Simulation summary

## Ca2 N2 Ni1 in I4/mmm, tetragonal, indium-for-nickel substitution, 1 in 6
PBEsol+SOC results
remark: doubtful
cell spin magnetic moment: 1.059 Bohr magnetons

## Cl1 Cs4 I3 in Cmmm, orthorhombic, barium-for-cesium substitution (next to 1 Cl and 5 I), 1 in 16
DFT-r2SCAN results
remark: doubtful
cell spin magnetic moment: 0.482 Bohr magnetons
maximum local spin moment: 0.061 Bohr magnetons

## O6 Sn1 Sr2 Zr1 in P21/c, monoclinic, bismuth-for-tin substitution, 1 in 4
DFT-r2SCAN results
remark: doubtful: the moment doesn't fit the electron count, so bands are partly filled on this k-mesh
cell spin magnetic moment: 0.778 Bohr magnetons
maximum local spin moment: 0.137 Bohr magnetons

## Fe1 K2 O4 Tl1 in I-4, tetragonal, nickel-for-iron substitution, 1 in 4
DFT-r2SCAN results
remark: not the ground state
cell spin magnetic moment: 18 Bohr magnetons
maximum local spin moment: 3.943 Bohr magnetons